Task: estimate the DFT-r2SCAN result for an O atom (neighbours Ga at 1.82 Å (which has 4 O), Zn at 1.88 Å (3 O), In at 2.54 Å (4 O); 3.37 Å from the defect) at an O vacancy (charge 0; the missing O was bonded to 2 In and 1 Ga; nearest metals In at 1.5 Å, Ga at 1.9 Å, Zn at 3.0 Å, In at 3.1 Å and Ga at 3.4 Å) in amorphous InGaZnO4 of low density (4.75 g/cm³) (remark: not checked against measurements; a learned potential made the glass; includes a lasting rearrangement of the glass; with the core hole its sign may differ).
Answer: O 1s binding energy shift without final-state effects, relative to the O average in the defect-free film -0.53 eV and O 1s binding energy shift in the initial-state approximation, relative to the same atom without the defect -0.80 eV